formula	symmetry	system	method	remark	surface energy [J/m2]
CoCuAl<sub>2</sub>(100) surface	Pmn2<sub>1</sub>, No. 31	film 4.1 angstroms in thickness	PBEsol	-	1.62
HfMoP(10-10) surface	P-62m, No. 189	film 6.0 angstroms in thickness	PET-MAD-S 1.6 (machine-learned potential)	-	2.37
CdZnS<sub>2</sub>(11-20) surface	R3m, No. 160	film 8.0 angstroms in thickness	PBE+D3(BJ)	doubtful: it includes the strain energy of another functional's geometry	0.52
LiHg<sub>3</sub>(0001) surface	P6<sub>3</sub>/mmc, No. 194	film 7.1 angstroms in thickness	rev-vdW-DF2	doubtful: it includes the strain energy of another functional's geometry	0.42
LiC(010) surface	Immm, No. 71	film 7.2 angstroms in thickness	PBE	doubtful: it includes the strain energy of another functional's geometry	0.96
lithium gallium telluride (LiGaTe<sub>2</sub>)	R3m, No. 160	(11-20) slab, film 19.8 angstroms in thickness	SevenNet-l3i5 (machine-learned potential)	-	0.10
CoAl	R-3m	(11-20) surface, 8.0 Å film	PBEsol	-	2.08
bunsenite (nickel(II) oxide)	-	(001) slab, film 6.3 angstroms in thickness	revPBE	not the ground state; doubtful: it includes the strain energy of another functional's geometry	0.45
SnGe<sub>2</sub>SeTe<sub>2</sub>(11-20) surface	P3m1, No. 156	film 6.2 angstroms in thickness	PBE	doubtful: it includes the strain energy of another functional's geometry	0.32
B1 rubidium chloride(001) surface	-	film 13.1 angstroms in thickness	PBE+D3(BJ)	doubtful: it includes the strain energy of another functional's geometry	0.20
rhombohedral antimony(11-20) surface	R-3m, No. 166	film 8.8 angstroms in thickness	PBE	-	0.32
HgZnTe<sub>2</sub>(11-20) surface	P3m1, No. 156	film 4.5 angstroms in thickness	PBE	-	0.09
LiCu<sub>2</sub>F<sub>5</sub>(001) surface	Cmcm, No. 63	film 14.6 angstroms in thickness	r2SCAN	-	0.39
ScNbSi<sub>2</sub>(110) surface	Pmn2<sub>1</sub>, No. 31	film 9.8 angstroms in thickness	PBE	-	1.74
BaMg<sub>2</sub>P<sub>2</sub>(11-20) surface	P-3m1, No. 164	film 8.8 angstroms in thickness	PBE	-	0.71
Co<sub>2</sub>GeSi(001) surface	P2<sub>1</sub>, No. 4	film 13.5 angstroms in thickness	PBEsol	-	2.23